| formula | space group | system | method | remark | result |
|---|---|---|---|---|---|
| M23C6-type Mo2Cr21C6 | - | treated as non-magnetic | r²SCAN | - | volume 10 Å³ per atom |
| YCuAl | P-62m | - | r²SCAN | - | bulk modulus B 88 GPa |
| Rb2MoS4 | Pnma | (111) surface | r²SCAN+rVV10 | - | surface energy γ 0.3 J/m² |
| CeNiBC | P4/nmm | - | r²SCAN | the magnetic order is undecided | magnetic moment per atom 0.1 μB per atom |
| CrMnSb2 | P-3m1 | - | r²SCAN | - | volume 22 Å³ per atom |
| Zn3MnS4 | P3m1 | - | r²SCAN | - | calculated E_g 2.5 eV |
| Cd2OS | I-42d | - | r²SCAN+U | - | formation enthalpy -1.0 eV atom⁻¹ |
| Ca2SeBr2 | P-3m1 | - | HSE06 | - | calculated smallest direct band-gap energy E_g,dir 4.94 eV; calculated band gap in the presence of spin-orbit coupling 4.16 eV |
| ordered Hg0.5Cd0.5O | C2/m | - | r²SCAN+rVV10 | - | density 9.53 g/cc; formation energy ΔE_cp relative to the most competing phases -13 meV atom⁻¹; E_coh 2.84 eV atom⁻¹ |
| hydrogen sulfide (H2S) | Pbcm | - | r²SCAN+D4 | - | rigidity modulus 4 GPa; tensile modulus 10 GPa |
| MgCoZn | P4122 | - | r²SCAN | - | highest magnetic moment on any atom 1.68 Bohr magnetons; saturation magnetization 0.00 T; modulus of the electron spin polarization P(E_F) 0.00 %; energetic preference for ferromagnetism over the lowest-lying alternative ordering -9 meV per magnetic atom |
| ZrNiIr | Imma | - | the RPA on formation and cohesion (on r²SCAN's orbitals) | from hcp Zr | formation energy in the random phase approximation -0.639 eV atom⁻¹ |
| Fe2CoAl4 | I4/mmm | - | r²SCAN+DMFT at 600 K with a fixed double counting, paramagnetic | - | DMFT bandgap E_g in the PM phase 0.0 eV; DMFT mass enhancement 1/Z 1.50; DMFT electronic specific heat coefficient per formula unit 9.8 mJ/(mol K²); largest single-axis instantaneous local moment from dynamical mean-field theory 1.65 Bohr magnetons; largest long-lived local moment along one axis in paramagnetic DMFT 0.40 Bohr magnetons |
| Rb2Au5In3 | C2/m | (112) slab | r²SCAN | - | surface energy γ 0.5 J/m² |
| fresnoite-type Cs2V3O8 | - | - | r²SCAN | the magnetic order is undecided | magnetic moment per atom 0.1 μB per atom |
| CaRh3B2 | P6/mmm | (21-30) surface | r²SCAN | - | work function Φ 3.5 eV |